DFT results

crystal  system  method  remark  vibrational frequency in the harmonic approximation [1/cm]
hydroxylated α-Al2O3(1-102), with 4.1 terminal OH and 4.1 bridging OH per nm²  gain peak (mostly the O-H stretch of hydrogen-bonded OH bonded to three Al; the higher in wavenumber of 2 such) in the infrared difference spectrum (after less before, reacting groups only, field normal to the surface, 20 cm-1 line width) of the step O-H* + HfCl4 → O-HfCl3* + HCl, 1.2 nm² cell  r²SCAN+rVV10  such values missed their lab check in r2SCAN+rVV10; the product may have lower forms  2768